- Si2Cl6 adsorbed on Si-terminated Mo3Si(110) precovered with 5.9 Br per nm², 1.35 nm² cell: rev-vdW-DF2 net Bader charge of the adsorbate -0.02 e, adsorbate-induced work function change 0.01 eV, largest harmonic frequency of the adsorbed species 583 cm-1
- GaMe3 adsorbed on α-quartz SiO2(10-10) with 7.6 vicinal silanols per nm², coverage 0.76 × 10¹⁴ cm⁻², molecular state: r²SCAN+rVV10 net Bader charge of the adsorbate 0.00 e, VL shift upon adsorption 0.01 eV
- NH3/Rh(211) with 1.7 acac nm⁻² preadsorbed, 1.78 nm² cell, acac: acetylacetonate: rev-vdW-DF2 net Bader charge of the adsorbate 0.19 e, adsorbate-induced work function change -0.33 eV, largest harmonic frequency of the adsorbed species 3456 cm-1
- CH2OH adsorbed on Br-precovered Mo(321) with 6.3 Br atoms per nm², lateral cell area: 1.11 nm²: rev-vdW-DF2 (remark: the layer rearranges into a higher form than its reference, and a lower one may exist) net Bader charge of the adsorbate -0.38 e, adsorbate-induced work function change -0.08 eV, largest harmonic frequency of the adsorbed species 3386 cm-1
- Hf(N(CH3)2)2(NH2)Cp adsorbed on Hf/N-terminated HfN(100): rev-vdW-DF2 net Bader charge of the adsorbate -0.83 e, change in work function due to adsorption of one adsorbate per 1.54 nm² -0.07 eV, largest harmonic frequency of the adsorbed species 3427 cm-1
- CHOH adsorbed on Cl-precovered Ru(0001) with 5.9 Cl atoms per nm², lateral cell area: 1.02 nm²: rev-vdW-DF2 (remark: an adsorbed state may be short-lived) net Bader charge of the adsorbate -0.30 e, adsorbate-induced work function change -0.27 eV, largest harmonic frequency of the adsorbed species 3485 cm-1
- Mo(CO)6 adsorbed on bare Al(111), coverage 0.91 per nm², intact: r²SCAN+rVV10 (remark: at best metastable, as a reacted form is lower in r2SCAN+rVV10; some Bader basins are ill defined) net Bader charge of the adsorbate -0.08 e
- SiMe3(NMe2) adsorbed on hydroxylated α-Al2O3(0001), with 5.1 terminal OH and 5.1 bridging OH per nm², coverage 0.73 × 10¹⁴ cm⁻², molecular state: r²SCAN+rVV10 (remark: a bond of the surface opens) net Bader charge of the adsorbate 0.02 e, VL shift upon adsorption -1.14 eV
- adsorbed CH3CH2OH on Me-amd-precovered (2.5 nm⁻²) Ir(111), 1.61 nm² cell, Me-amd: N,N'-dimethylacetamidinate: rev-vdW-DF2 net Bader charge of the adsorbate -0.08 e, adsorbate-induced work function change 0.16 eV, largest harmonic frequency of the adsorbed species 3337 cm-1
- WF6 adsorbed on AlN(0001) with OH on 3/4 of the top Al atoms and H2O on the remaining 1/4, coverage 1.00 × 10¹⁴ cm⁻², molecular state: r²SCAN+rVV10 (remark: the slab has an unscreened polarization field; the surface is metastable, as it has a lower form; a bond of the surface opens) net Bader charge of the adsorbate -0.49 e, VL shift upon adsorption 1.42 eV
- atomic Ru adsorbed on Ru/Si-terminated CsCl-type RuSi(110) precovered with 14.4 Ru per nm², lateral cell area: 0.97 nm²: rev-vdW-DF2 (remark: the surface itself rearranges; the program warned about an electronic state) net Bader charge of the adsorbate -0.04 e, adsorbate-induced work function change 0.09 eV, largest harmonic frequency of the adsorbed species 187 cm-1
- AlHCp adsorbed on Al/Ru-terminated RuAl(110): rev-vdW-DF2 (remark: an adsorbate's ring lies on the surface, and has nearly left its metal; some starts fell apart, so it may be short-lived) net Bader charge of the adsorbate 0.22 e, change in work function due to adsorption of one adsorbate per 1.01 nm² -0.76 eV, largest harmonic frequency of the adsorbed species 3083 cm-1
- MoO2Cl2 adsorbed on 4H-SiC(000-1), with one H on each top C atom, coverage 1.02 per nm², intact: r²SCAN+rVV10 (remark: the gap nearly closes, so it's sensitive to the cell and method) net Bader charge of the adsorbate -0.10 e, VL shift upon adsorption 0.56 eV
- dicobalt hexacarbonyl tert-butylacetylene adsorbed on bare GaN(10-10), coverage 0.55 × 10¹⁴ cm⁻², molecular state: r²SCAN+rVV10 (remark: at best metastable, as a reacted form is lower in r2SCAN+rVV10) net Bader charge of the adsorbate -0.38 e, VL shift upon adsorption -0.21 eV
- SiH3SiH2SiH2 adsorbed on Co/Si-terminated CoSi(100) precovered with 0.6 iPr-dad per nm², 1.56 nm² cell, iPr-dad: 1,4-diisopropyl-1,4-diazabutadiene: rev-vdW-DF2 (remark: an adsorbed state may be short-lived) net Bader charge of the adsorbate -0.05 e, adsorbate-induced work function change 0.05 eV, largest harmonic frequency of the adsorbed species 2111 cm-1
- CoCp2 adsorbed on bare MgO(100), coverage 0.71 × 10¹⁴ cm⁻², molecular state: r²SCAN+rVV10 net Bader charge of the adsorbate -0.03 e, VL shift upon adsorption -0.23 eV, unsigned net spin moment of the adsorbate by Hirshfeld population analysis 0.97 μ_B